Computed values

| formula | symmetry | case | functional | remark | result |
|---|---|---|---|---|---|
| hydroxylated monoclinic HfO$_{2}$($\bar{1}$11) surface (2.3 terminal OH/nm², 2.3 bridging OH/nm²) | - | surface Hf atom (bonded to 6 O and H, and to C of the adsorbate; 1.8 Å below the adsorbate-free surface's top heavy atom) beside intact adsorbed AlHMe2, coverage 0.76 × 10¹⁴ cm⁻² | PBEsol ΔSCF on r²SCAN+rVV10 geometries | its lab check passed, but had no case like this; its calibration, in a metal, may not carry over; a bond of the surface opens; less sure for a transition metal in a compound | BE(Hf 4f7/2) relative to E$_{vac}$ of the surface prior to adsorption (single-line experimental calibration) 21.05 eV |
| hexagonal Hf (hafnium) | P6$_{3}$/mmc | Ga diffusing by the vacancy mechanism, substituting for Hf, as a complex with a vacant Hf site | PBEsol on r²SCAN geometries | the same calculation in r2SCAN missed its lab check on differences between solutes | diffusion activation energy at the equilibrium vacancy concentration 3.14 eV; activation energy for diffusion with a frozen-in vacancy concentration 0.78 eV |
| MgO | Fm-3m | Rh on Mg's site, in its lowest form at each charge | DFT (r2SCAN) | not checked against measurements | trace of the relaxation volume tensor for q = +1, E$_{F}$ at the VBM 1.2 Å^3; defect relaxation volume in charge state +1 at E$_{F}$ = E$_{CBM}$ 11.0 Å^3; ∂E^f/∂ε$_{biax}$, (001) plane, tensile ε > 0, q = +1, E$_{F}$ = VBM -17 meV/%; formation energy strain slope, uniaxial tension ∥ [110], q = +1, E$_{F}$ − E$_{VBM}$ = 0 -8 meV/% |
| α-cristobalite SiO2(101) with 4.9 single silanols per nm² | - | band of the O-H stretch of hydrogen-bonded OH bonded to Si (the higher in wavenumber of 2 such; one mode per cell) at the reacting site after the step O-HfCl3* + HCOOH → O-HfCl2(O2CH)* + HCl (earlier: HfCl4 binds at O-H and loses Cl as HCl), 1.6 nm² cell | r²SCAN+rVV10 | not checked against measurements; the product may have lower forms | per-cell infrared absorption intensity for light polarized normal to the surface 150 km/mol |
| alpha-quartz GeO2 | P3121 | N on O's site next to N on O's site, in its lowest form at each charge | DFT (r2SCAN) | the pair may not be bound; not checked against measurements | lowest principal elastic dipole moment at charge -2 and E$_{F}$ = E$_{v}$ (positive sign: defect expands the lattice) -1.9 eV; middle eigenvalue of the elastic dipole tensor, charge state -2, E$_{F}$ at the valence band maximum (positive for lattice expansion) 1.6 eV; maximum eigenvalue of the elastic dipole tensor P$_{ij}$ for q = -2 and E$_{F}$ = E$_{VBM}$ (positive = expansive) 2.0 eV |
| aqueous-phase attack of the HF$_{2}$⁻ ion that cleaves the Si–N bond of SiF$_{3}$-NHSiF$_{3}$ (a cluster representing silicon nitride) | - | associative attack at 1 molar etchant, with 3 more water molecules included explicitly | LC-ωPBE-D3(BJ)/SMD//B3LYP-D4 | this method missed its lab check; a structure keeps a stray imaginary mode | free energy of the adduct INT4 relative to the isolated reactants at 25 °C -47.9 kJ mol⁻¹ |
| bare GaN(10$\bar{1}$0) surface | - | ordered monolayer of the alcohol C4H10O (R-OH → RO* + H*, R = butyl, H* on a surface anion) | r²SCAN+rVV10 on rev-vdW-DF2 geometries | this kind of calculation missed its lab check | surface coverage that minimizes the energy per molecule (out of 2.43, 3.04 and 4.06) 3.04 molecules/nm² |
| cubic OsSi (osmium monosilicide) | Pm$\bar{3}$m | isolated [100] wire in vacuum, 0.81 nm in diameter,, 12 atoms per unit cell, composition Os$_{6}$Si$_{6}$ | PBEsol on rescaled r²SCAN geometries | functionals differ widely on its moments; its moments gain little, and may vanish with more k-points | N(E$_{F}$) 0.948 states/(eV atom) |
| a regular Si-Si bond with added N near the interface of Si4O5N2 on Si(001) | - | 1.0 Å into the Si from interface 1 | DFT (r2SCAN) | one site in one model; not checked against measurements | reaction energy ΔE for passivation with a reservoir of N$_{2}$ molecules (Fermi level in the middle of the silicon band gap, negative when exothermic) -0.68 eV; passivation energy with NH$_{3}$, releasing 3/2 H$_{2}$ (negative if exothermic, Fermi level at Si midgap) 0.31 eV |
| aqueous cleavage of the Si-Sb bond of SiF3-SbH2 (a cluster model of antimony-doped silicon) by water | - | associative pathway in pure water, 3 extra explicit H2O | ωB97M-V/SMD//B3LYP-D4 | this method missed its lab check | product complex (PC) electronic energy relative to infinitely separated reactants -96.1 kJ mol⁻¹ |
| RhCl(CO)$_{2}$(ads) → Rh(CO)$_{2}$(ads) + Cl(ads) on Rh(111) at an Al precoverage of 11.9 nm⁻² | - | lateral cell area: 1.01 nm² | optB88-vdW//rev-vdW-DF2 | the same calculation in rev-vdW-DF2 missed its lab check on clean surfaces' barriers; the search may have missed a lower arrangement of the layer | TS energy vs. gas-phase reactant -4.17 eV; ΔE$_{a}$,app (covered − clean), with gas-phase reference states -0.87 eV |
| AlN(0001), with OH on three in four of the top Al atoms and H2O on the rest | - | N atom (bonded to 2 C and Hf) of intact adsorbed Hf(NMe2)4, coverage 1.00 per nm² | r²SCAN on r²SCAN+rVV10 geometries | the slab has an unscreened polarization field; the surface is metastable, as it has a lower form; at best metastable, as a reacted form is lower | ground-state q$_{Bader}$(N) -1.30 e; final-state Bader charge of N, including the core-hole charge -1.20 e; core-hole-induced increase in the adsorbate's Bader electron count (overestimates CT) 0.13 |